V3C2 (vanadium carbide) [R-3c] / HSE06 / DOS within ~0.2 eV of EF: 0.454 states/eV per atom / modulus of rigidity (Hill average): 131.8 GPa / modulus of elasticity (Hill average): 344.0 GPa / C11: 460.0 GPa / C12: 236.2 GPa / C13: 184.8 GPa
Ir-Cu compound Ir3Cu [R-3m] / HSE03 / DOS within ~0.2 eV of EF: 0.626 states/eV per atom / average band velocity magnitude at EF: 6.759 10⁵ m/s
Mn-Pt compound MnPt3 [Pm-3m], keeping the MnFe3 lattice / PBEsol / DOS within ~0.2 eV of EF: 1.036 states/eV per atom / average band velocity magnitude at EF: 4.337 10⁵ m/s / largest on-site spin moment: 0.001 μB / spin polarisation in the vicinity of the Fermi level: 43.51 % [expt.: unstrained MnPt3 (Cu3Au type, Pm-3m): ordered moment = 3.64 μB (for Mn)]
SrCa2LaIr [P4/mmm] / HISS / DOS within ~0.2 eV of EF: 0.625 states/eV per atom
antiperovskite Ni3ZnC, under biaxial strain of +0.8% in the (001) plane / r²SCAN-L / DOS within ~0.2 eV of EF: 0.959 states/eV per atom / strain energy: 1.640 meV atom⁻¹ / average in-plane stress (tensile positive): 3.030 GPa
Ta3Mo3Sb2 (tantalum molybdenum antimonide) [R32] / HISS / DOS within ~0.2 eV of EF: 0.346 states/eV per atom
Cr-Ir compound CrIr5 [Cmmm], keeping the CrCu5 lattice / HSEsol / DOS within ~0.2 eV of EF: 0.532 states/eV per atom
SnGe3 (tin germanide) [R3m], under biaxial strain of +0.5% in the (0001) plane / optB88-vdW / DOS within ~0.2 eV of EF: 0.090 states/eV per atom / strain energy: 0.567 meV atom⁻¹ / average in-plane stress (tensile positive): 0.604 GPa
TaWGe2Si2 [C2/m] / LDA / DOS within ~0.2 eV of EF: 0.256 states/eV per atom
Ti2AlN (titanium aluminum nitride) [P6_3/mmc], under biaxial strain of +0.5% in the (0001) plane / MS-B86bl / DOS within ~0.2 eV of EF: 0.447 states/eV per atom / strain energy: 0.642 meV atom⁻¹ / average in-plane stress (tensile positive): 1.646 GPa
Cu-Ni-Sn compound Cu3Ni3Sn2 [Fmmm] / OFR2 / DOS within ~0.2 eV of EF: 0.568 states/eV per atom
Fe3Cu3Sb2As [P-6] / PBEsol+SOC (remark: not the ground state) / DOS within ~0.2 eV of EF: 0.725 states/eV per atom / largest on-site spin moment: 2.606 μB / highest atom-resolved orbital moment mL in absolute value: 0.090 μB